| crystal | space group | case | theory | remark | ΔHf [eV/atom] | observed |
|---|---|---|---|---|---|---|
| DyFe4P12 | Im-3 | - | GGA-PBE | - | -0.61 | - |
| PdNi | P-3m1 | - | GGA-PBE | doubtful: it includes the strain energy of another functional's geometry | 0.10 | - |
| RbNa7Mn2O6 | C2/m | - | PBE+U | - | -1.58 | - |
| MgZnO2 | Cm | Cm-type order, 44% pairs of dissimilar atoms | LAK | doubtful: it includes the strain energy of another functional's geometry | -2.38 | - |
| Sr3Co2Ga6 | Immm | - | GGA-PBE | - | -0.34 | - |
| Li2TaNbO6 | R3 | R3-type order, 50% pairs of dissimilar atoms | LDA | - | -2.88 | - |
| NiSb | F-43m | - | MACE-MPA-0 (machine-learned potential) | - | 0.18 | NiSb (γ, P63/mmc): formation enthalpy -66.2 kJ/mol |
| InGa3AlSb5 | Imm2 | - | GGA-PBE | - | -0.14 | - |
| CdHgZnSe3 | P3m1 | - | PET-OMat-S+D3(BJ) (machine-learned potential) | - | -0.43 | - |
| PbSnO3 | Amm2 | - | r2SCAN+rVV10 | doubtful: it includes the strain energy of another functional's geometry | -1.72 | - |
| rutile-type WO2 | - | - | GGA-PBE | doubtful | -1.86 | WO2 (P21/c): formation enthalpy -563 kJ/mol (298 K) |
| SnO | Pmn21 | - | r²SCAN | doubtful: it includes the strain energy of another functional's geometry | -1.27 | SnO (P4/nmm): formation enthalpy -285.8 kJ/mol (298 K) |